DFT results

We ran RPBE//rev-vdW-DF2 on the reaction H2O2* → 2 OH* on Mo(110) precovered with 4.5 N(CH3)2 per nm² (1.12 nm² cell) (remark: not checked against measurements) and found that its reaction energy with each species adsorbed separately is -4.44 eV.
We ran optB88-vdW//rev-vdW-DF2 on the Mo3Si(110) surface reaction N(CH3)2* → CH3NCH2* + H* (Si-terminated slab, 11.8 at./nm² of preadsorbed Si) (1.35 nm² of surface per periodic cell) (remark: not checked against measurements; the surface itself rearranges) and found that its reaction energy with each species adsorbed separately is 0.14 eV.
We ran rev-vdW-DF2//r2SCAN+rVV10 on the reaction O-Zr(NEtMe)3* + NH2 → O-Zr(NEtMe)2(NMeCHMe)* + NH3 (hydrogen abstraction by a radical; following O-H* + Zr(NEtMe)4 → O-Zr(NEtMe)3* + HNEtMe; the grafted Zr is bonded to one O and one OH of the surface) on SiO2(101) (α-cristobalite, 4.9 single silanols/nm²) (calculated in a cell of 1.63 square nanometers) (remark: not checked against measurements) and found that its reaction energy from separated reactants to separated products is -0.90 eV, its reaction energy from separated reactants to separated products at the most favorable site found is -1.11 eV, its ΔE (separated reactants → adsorbed products, before desorption) is -1.10 eV and its gaseous product desorption energy is 0.20 eV.
When the reaction Zr(MeCp)2(CH3)* → Zr(MeCp)2* + CH3* on Al-terminated D023-ZrAl3(110) is calculated with RPBE//rev-vdW-DF2 (remark: this method puts whole depositions too far uphill), the reaction energy with each species adsorbed separately is 0.02 eV.
When the etch step (*Ge)3GeBr + Cl2(g) → (*Ge)2GeBrCl + *GeCl (Cl2 breaking the Ge-Ge back bond) on (111) surface of germanium with one Br atop every top-layer Ge atom (simulation cell with a 1.25 nm² cross-section parallel to the surface) is calculated with HSE06-D3(BJ)//r2SCAN+rVV10 (remark: not checked against measurements; an adsorbed atom ends beneath the surface), the ΔE (separated reactants → product, best site) is 0.80 eV.
We ran r2SCAN on r2SCAN+rVV10 geometries on the reaction Si-O + HCl → Si-Cl + H-O of one molecule with one Si-O bond in MgSiO3 glass (for cleavage of one typical Si–O bond of length 1.62 Å, Si center bound to 4 O, departing O bound to 1 Si and 2 Mg, angles at O of 97° and 129° to the bond) (remark: the same calculation in r2SCAN+rVV10 missed its lab check on reaction energies; a learned potential made the glass; other bonds change too; the search is unsure in glasses with a metal; the molecule splits at another bond first) and found that its reaction energy relative to the gas-phase molecule and the pristine glass (negative = exothermic) is 2.58 eV.
When the reaction Ti(N(CH3)2)3(Cp)* + H* → Ti(N(CH3)2)3* + CpH* on Si-terminated C49-TiSi2(021) (axes a < c < b) is calculated with rev-vdW-DF2 (remark: this method puts whole depositions too far uphill), the reaction energy with each species adsorbed separately is -0.71 eV.
We ran optB88-vdW//rev-vdW-DF2 on CHC* → C2* + H* on η2-CuAl(001) (Al/Cu-terminated, axis convention b < c < a) (remark: not checked against measurements) and found that its reaction energy with each species adsorbed separately is 0.25 eV.